DFT results

With r2SCAN+rVV10, we obtain for one H2O molecule in ZrSiO₄ in the amorphous state (at one cell's bottleneck, in a ring of 2 Zr, 4 Si and 6 O atoms, centred 2.05 Å from the nearest atom of the undisturbed glass, closest contact H to O 1.90 Å) (remark: a learned potential made the glass; bonds of the glass change; for the intact gas, which may also react with the glass; one of the path's saddles is unconfirmed, so the barrier may be too low; a lower path may be missing) a length of the hop over the barrier of 3.3 Å, a largest net move of an atom of the glass in the hop over the barrier of 0.7 Å, a barrier of that single hop from its shallower side (at coarser settings) of 0.93 eV and a barrier of that single hop from its deeper side (at coarser settings) of 0.95 eV.